Calculations on a Zn atom (bonded to 4 O; 3.78 Å from the defect) at an O vacancy holding one H (charge -1; as H on metal; the missing O was bonded to 2 In and 1 Ga; nearest metals Ga at 1.5 Å, In at 1.8 Å, In at 2.3 Å, Zn at 3.1 Å and Zn at 3.2 Å) in a-InGaZnO4 (cooling rate 3 K/ps) with DFT-r2SCAN (remark: not checked against measurements; a learned potential made the glass; it may ionize in a larger cell; metals trap two of the electrons, and in HSE06 such forms are almost never as stable as charge +1; without the cell's charged background, about 0.2 eV higher per unit of positive charge; with the core hole its sign may differ) yield an initial-state Zn 1s binding-energy shift (relative to its element's mean in the defect-free film) of -0.29 eV and an initial-state Zn 1s binding-energy shift (relative to the same atom without the defect) of 0.02 eV.